Computed values

1. gaseous InFCl⁺, singlet, cation of: chlorofluoroindium: ωB97X-D3(BJ) harmonic vibrational frequency of mode 1 of 4 (ascending order) 121 cm⁻¹, harmonic vibrational frequency of mode 2 of 4 (ascending order) 123 cm⁻¹, harmonic vibrational frequency of mode 3 of 4 (ascending order) 453 cm⁻¹, harmonic vibrational frequency of mode 4 of 4 (ascending order) 732 cm⁻¹
2. diamond cubic silicon, H-Ag pair (H(i)–Ag(Si)), spin state with total moment 1 μB for defect charge -1 and 0 μB for defect charge -2: r²SCAN (remark: one charge would lose its carrier to a band; this level is far from its measurements; such barriers missed their lab check, and real ones can be far lower) electron capture barrier from Marcus theory (initial charge state -1) 0.17 eV
3. HfF4 (100), reaction Hf* + F* + SiCl4(g) → HfCl* + SiFCl3(g) at a top Hf atom (originally bonded to 6 F), 1.52 nm² supercell: r2SCAN+rVV10 (remark: not checked against measurements) ΔE of ligand uptake -0.30 eV
4. Mo(321) with adsorbed MoO3: detailed balance with unit sticking on optB88-vdW//rev-vdW-DF2 (remark: the same calculation in rev-vdW-DF2 missed its lab check on binding energies) lg(k_des/s⁻¹) at T = 200 °C -59.5, lg(k_des/s⁻¹) at T = 300 °C -46.0, lg(k_des/s⁻¹) at T = 400 °C -36.5
5. MoO2(HBr)NBr adsorbed on Mo/N-terminated β-Mo2N(001): rev-vdW-DF2 intra-adsorbate Mo–N bond length 2.09 angstrom, maximum Mo–O bond distance in the adsorbate 1.89 angstrom
6. SiCl3OC(CH3)(CHC(CH3)(O)) adsorption on Si-terminated CoSi2(111): detailed balance with unit sticking on rev-vdW-DF2 (remark: this method missed its lab check on binding energies; a lower, chelated state may have been missed) lg(k_des/s⁻¹) at T = 200 °C 6.8, lg(k_des/s⁻¹) at T = 300 °C 9.1, lg(k_des/s⁻¹) at T = 400 °C 10.6
7. HF + Si(OH)(NHSiH3)3 → SiH3(NH2) + SiF(OH)(NHSiH3)2 (in water), in pure water, 1 M undissociated molecules, continuum solvation only: ωB97M-V/C-PCM//B3LYP-D4 (remark: checked against only a few measurements) ΔG at 25 °C -76.6 kJ/mol
8. Se-substitutional Au in freestanding ML 2H-MoSe2: dielectric-dependent range-separated hybrid r2SCAN preferred charge state when the Fermi level lies at the middle of the band gap 0.00 e, most positive stable charge state 1 e, minimum stable charge state -1 e